{"formula": "cubic diamond (carbon)", "case": "silicon at a substitutional site (Si_{C}), neutral", "xc": "GGA-PBEsol", "Si-C bond length (4 nearest C atoms) [Å]": 1.72, "longitudinal force constant ΦL(Si–C) for the 4 C atoms nearest to Si [eV/Å²]": 28.8}